Simulation summary

LDA gives PdTl2Br2Cl4(100) [I4/mmm, No. 139] (10.4 Å film) an ionization energy of 6.96 eV. PBEsol gives Tl2GeF6(110) [Fm-3m, No. 225] (12.0 Å film) an ionization energy of 7.85 eV. TASK predicts that a film, in (001) orientation, of Ba4PbAt4 (about 11 Å thick (on the ordered crystal's own axes), with Br for the outermost At) has an ionization energy of 2.19 eV. BEEF-vdW gives SnPtO4(100) [Cmmm, No. 65] (6.5 Å film) an ionization energy of 6.92 eV. PBEsol predicts that ordered Ga0.8Al0.2As(100) [I-4, No. 82] (13.5 Å film) has an ionization energy of 4.53 eV. HSE06 gives K2SrZn2S4(010) [C2/m, No. 12] (6.0 Å film) an ionization energy of 3.47 eV. HSE06 predicts that CaAuBiSe3(010) [P2_1/m, No. 11] (6.0 Å film) has an ionization energy of 5.49 eV. HSE06 gives CsSrCl3(100) [P4/mbm, No. 127] (15.5 Å film) an ionization energy of 7.71 eV. PBEsol gives ordered GaAs0.4Sb0.6(100) [I-4m2, No. 119] (4.2 Å film) an ionization energy of 4.74 eV. PBEsol predicts that a freestanding sheet of In3Ga3STe5 (remark: doubtful) has an ionization energy of 5.15 eV. HLE17 predicts that the (11-20) surface of Zr2N2S [P-3m1] (3.6 Å film) has an ionization energy of 5.91 eV. EV93 predicts that the (11-20) surface of RbLi2BiCl6 [R-3] (6.6 Å film) (remark: doubtful: the cells may differ in a second way, such as a distortion that only some of them made, so their differences needn't come from the stated change) has an ionization energy of 6.80 eV. HSE06 gives Ca2CuFeO3S(100) [P4/nmm, No. 129] (9.4 Å film) an ionization energy of 3.98 eV. r2SCAN gives the (100) surface of MgHg2Zn2Se5 [I-4m2] (8.3 Å film) an ionization energy of 5.76 eV. PBEsol predicts that SrAu2SnS4(010) [I222, No. 23] (11.4 Å film) has an ionization energy of 5.35 eV. HSE06 gives wolframite-type InVO4(001) [P2/c, No. 13] (4.9 Å film) an ionization energy of 9.18 eV. HSE06 predicts that KLiCrO4(100) [I-4, No. 82] (5.5 Å film) has an ionization energy of 6.72 eV. MS-PBEl predicts that the (11-20) surface of YLuO3 [R3c] (11.4 Å film) has an ionization energy of 5.47 eV. PBEsol predicts that CsAgCdTe2(100) [I-4m2, No. 119] (9.1 Å film) has an ionization energy of 4.27 eV. Measurements on HgS (phase not stated) find an ionisation energy of 5.9 eV (photoelectric threshold). LDA gives HgS(100) [Pmn2_1, No. 31] (15.3 Å film) an ionization energy of 5.70 eV. PBEsol predicts that BeAg2SnTe4(100) [I-42m, No. 121] (15.1 Å film) has an ionization energy of 4.80 eV. HSE06 predicts that TlCuZrSe3(110) [Cmcm, No. 63] (11.0 Å film) has an ionization energy of 5.47 eV. r²SCAN+D4 predicts that LaAgOSe(100) [P4/nmm, No. 129] (10.2 Å film) has an ionization energy of 3.79 eV. LDA gives AgSbSe(010) [Pnma, No. 62] (6.4 Å film) an ionization energy of 5.15 eV. HSE12 predicts that a freestanding sheet of Mn2NiO8 has an ionization energy of 9.76 eV. HISS predicts that AuSnSbTe3(010) [P2_1/m, No. 11] (4.3 Å film) has an ionization energy of 5.33 eV. HSE06 gives SrTiNiAs2(100) [I-4m2, No. 119] (3.9 Å film) an ionization energy of 4.31 eV. SG4 gives Y2AuP2O(110) [C2/m, No. 12] (7.7 Å film) an ionization energy of 3.36 eV. EV93 predicts that ordered In0.5Al0.5As0.25Sb0.75(11-20) [P3m1, No. 156] (11.0 Å film) has an ionization energy of 4.53 eV. r2SCAN predicts that NbSeI(001) [F-43m, No. 216] (10.7 Å film) has an ionization energy of 4.95 eV. HSE06 gives Ba2MgH6(111) [Fm-3m, No. 225] (18.4 Å film) an ionization energy of 4.29 eV. LDA gives ordered GeS0.4Se0.4Te0.2(11-20) [R3m, No. 160] (3.9 Å film) an ionization energy of 5.00 eV.